Within MACE-MPA-0 (machine-learned potential), Pb3ZrTi2O9 (P-3m1) is found to have a bulk modulus of 123 GPa.

orthorhombic WTiO₅ (Pmn2₁) was studied in PET-OMAD-S (machine-learned potential), where its bulk modulus equals 148 GPa.

Within PET-OMat-S (machine-learned potential), tetragonal Pb₃CGe₂ (I4̄m2) is found to have a bulk modulus of 47 GPa.

Within SevenNet-0 (machine-learned potential), cubic AlNiMnTa (F4̄3m) is found to have a bulk modulus of 192 GPa.

zinc blende gallium antimonide (F4̄3m) was studied in PBEsol, where its bulk modulus equals 49 GPa. In the lab, it shows a bulk modulus of 55 GPa (crystalline).

Within PBE, HfRu (Pm-3m) (on the lattice of HfCo) is found to have a bulk modulus of 282 GPa.

Within SevenNet-l3i5+D3(BJ) (machine-learned potential), rhombohedral GaSc₄N₅ (R3̄m) is found to have a bulk modulus of 208 GPa.

Within PET-OMat-S (machine-learned potential), trigonal Co₈NbAl₂W (P3m1) is found to have a bulk modulus of 201 GPa.